First-principles data

According to PBE, α-tin [Fd-3m] has a ν_H of 0.261, a H_V (empirical estimate) of 3.043 GPa, an isotropic aggregate V_P of 3.418 km/s, a speed of sound (shear waves, polycrystal) of 1.943 km/s and a Debye temperature derived from elastic moduli of 193.1 K. In the lab, Sn (Fd-3m) shows a Debye temperature of 210 K (gray, calorimetric, low-temperature limit). In the lab, Sn (I41/amd) shows a Poisson's ratio of 0.33 (293 K, annealed), a Vickers hardness of 0.05 GPa and a transverse speed of sound of 1670 m/s (298 K, rolled). In the lab, Sn (tetragonal, I41/amd) shows a longitudinal speed of sound of 3293 m/s (polycrystal). At the r2SCAN+rVV10 level, rubidium auride [Pm-3m] (using the CsAu cell parameters) shows a ν_H of 0.195, an isotropic aggregate V_P of 1.758 km/s, a speed of sound (shear waves, polycrystal) of 1.082 km/s and a Debye temperature derived from elastic moduli of 106.5 K. At the PBE level, cubic aluminum phosphide shows a ν_H of 0.262, a H_V (empirical estimate) of 7.068 GPa, an isotropic aggregate V_P of 7.944 km/s, a speed of sound (shear waves, polycrystal) of 4.512 km/s and a Debye temperature derived from elastic moduli of 541.9 K. Experimentally, it has a Vickers hardness of 9.4 GPa (zincblende) and a Debye temperature of 687 K (300 K). At the PBE level, V4CN3 [Pm-3m] shows a ν_H of 0.269, an isotropic aggregate V_P of 9.448 km/s, a speed of sound (shear waves, polycrystal) of 5.311 km/s and a Debye temperature derived from elastic moduli of 852.4 K. According to PBE+D3(BJ), zincblende zinc selenide [F-43m] has a ν_H of 0.313, an isotropic aggregate V_P of 4.363 km/s, a speed of sound (shear waves, polycrystal) of 2.278 km/s and a Debye temperature derived from elastic moduli of 268.6 K. As measured, it has a Poisson's ratio of 0.28 (polycrystal, CVD), a longitudinal speed of sound of 4.37 km/s, a transverse speed of sound of 2.46 km/s and a Debye temperature of 271 K (calorimetric, extrapolated to 0 K). According to PBEsol+D3, zincblende tin carbide [F-43m] has a ν_H of 0.237, a H_V (empirical estimate) of 13.55 GPa, an isotropic aggregate V_P of 6.138 km/s, a speed of sound (shear waves, polycrystal) of 3.604 km/s and a Debye temperature derived from elastic moduli of 474.9 K. According to r2SCAN, lead metasilicate [Pm-3m] has a ν_H of 0.252, an isotropic aggregate V_P of 6.746 km/s, a speed of sound (shear waves, polycrystal) of 3.887 km/s and a Debye temperature derived from elastic moduli of 594.4 K. At the WC level, L12 Ag3Au [Pm-3m] shows a ν_H of 0.376, an isotropic aggregate V_P of 3.740 km/s, a speed of sound (shear waves, polycrystal) of 1.665 km/s and a Debye temperature derived from elastic moduli of 217.8 K.